Computed values

crystal & symmetry & case & functional & remark & result \\
\hline
corundum (Al$_{2}$O$_{3}$) & - & iron on the aluminum site (Fe$_{\mathrm{Al}}$), in its lowest form at each charge & r2SCAN & the supercell may bias an open shell's anisotropy; not checked against measurements & formation energy shift per percent of tensile biaxial (001) strain, q = +1, at E$_{F}$ = E$_{V}$ 68 meV/%; dE_f/dε for uniaxial stress ∥ [100] (ε > 0 in tension, q = +1, E$_{F}$ = E$_{VBM}$, min. over orientations) 16 meV/%; strain coefficient of the formation energy (tension positive) for uniaxial loading along [100] with free lateral relaxation, most positive over orientations, charge +1, Fermi level at E$_{V}$ 29 meV/% \\
ferroelectric orthorhombic HfO$_{2}$ & - & vacancy–titanium defect pair (V$_{\mathrm{O}}$–Ti$_{\mathrm{Hf}}$), in its lowest form at each charge & DD-r2SCAN & the supercell may bias an open shell's anisotropy; not checked against measurements & formation energy shift per percent of tensile biaxial (001) strain, q = +1, at E$_{F}$ = E$_{V}$ -5 meV/%; dE_f/dε (uniaxial stress ∥ [100], tensile ε > 0, q = +1, E$_{F}$ = E$_{VBM}$) -6 meV/% \\
GaInO$_{4}$Zn & #10 & hydrogen–vacancy defect pair (H$_{\mathrm{i}}$–V$_{\mathrm{In}}$), with its cations ordered, in its lowest form at each charge & DD-r2SCAN & the supercell may bias an open shell's anisotropy; not checked against measurements & formation energy shift per percent of tensile biaxial (001) strain, q = -1, at E$_{F}$ = E$_{V}$ 11 meV/%; dE_f/dε (uniaxial stress ∥ [100], tensile ε > 0, q = -1, E$_{F}$ = E$_{VBM}$) 33 meV/% \\
alpha-quartz GeO$_{2}$ & #152 & oxygen divacancy (V$_{\mathrm{O}}$–V$_{\mathrm{O}}$), in its lowest form at each charge & r2SCAN & the supercell may bias an open shell's anisotropy; not checked against measurements & formation energy shift per percent of tensile biaxial (001) strain, q = -1, at E$_{F}$ = E$_{V}$ -3 meV/%; dE_f/dε for uniaxial stress ∥ [100] (ε > 0 in tension, q = -1, E$_{F}$ = E$_{VBM}$, min. over orientations) -3 meV/%; strain coefficient of the formation energy (tension positive) for uniaxial loading along [100] with free lateral relaxation, most positive over orientations, charge -1, Fermi level at E$_{V}$ 2 meV/% \\